First-principles data

free-standing (001) slab of monoclinic (P21/c) Hf0.5Zr0.5O2 with 6 cation layers, Hf and Zr on alternate atomic planes, top and bottom surfaces each with 1 O exchanged for 1 NH per 27 Å² cell / one-shot HSE06 on r²SCAN+rVV10 orbitals and geometries (remark: this method missed its lab check; sensitive to the arrangement of H; the k-mesh can miss a band edge) / ionisation energy (from the bulk band edge, face with the higher vacuum level) 7.48 eV / ionisation energy (from the bulk band edge, face with the lower vacuum level) 7.35 eV
freestanding anatase (I41/amd) TiO2 (100) slab with 8 cation layers, 2 by 1 cell, each surface having taken up 2 H2O for every 72 Å² / r²SCAN+rVV10 (remark: not checked against measurements; sensitive to the arrangement of H; the k-mesh can miss a band edge) / ionisation energy (mean of both faces) 7.11 eV / electron affinity (mean of both faces) 4.29 eV / calculated band gap (counting any surface states) 2.82 eV
a free-standing (100) film of 8 cation layers cut from tetragonal (P42/nmc) HfO2, indexed on a 3.6 × 3.6 × 5.2 Å cell, in-plane lattice relaxed, with areas as cut, bare / r²SCAN+rVV10 (remark: not checked against measurements; the film left that phase as it relaxed, and what it became depends on the search; the k-mesh can miss a band edge) / ionisation energy (mean of both faces) 6.86 eV / electron affinity (mean of both faces) 2.17 eV / calculated band gap (counting any surface states) 4.70 eV
free-standing (111) slab of monoclinic (P21/c) ZrO2 with 5 cation layers, double-sided HF adsorption, 1 per side per 49 Å² cell / one-shot HSE06 on r²SCAN+rVV10 orbitals and geometries (remark: not checked against measurements; sensitive to the arrangement of H; the k-mesh can miss a band edge) / ionisation energy (mean of both faces) 8.33 eV / electron affinity (mean of both faces) 2.86 eV / calculated band gap (counting any surface states) 5.47 eV
2-cation-layer rutile (P42/mnm) GeO2(100) slab in vacuum, uncovered surfaces / HSE06 on r²SCAN+rVV10 geometries (remark: not checked against measurements; the film left that phase as it relaxed, and what it became depends on the search; the k-mesh can miss a band edge) / ionisation energy (mean of both faces) 9.16 eV / electron affinity (mean of both faces) 4.05 eV / calculated band gap (counting any surface states) 5.11 eV
a free-standing (110) film of 12 cation layers cut from rock salt (Fm-3m) ZnO, bare / r²SCAN+rVV10 (remark: not checked against measurements; the k-mesh can miss a band edge) / ionisation energy (mean of both faces) 5.30 eV / electron affinity (mean of both faces) 4.70 eV / calculated band gap (counting any surface states) 0.60 eV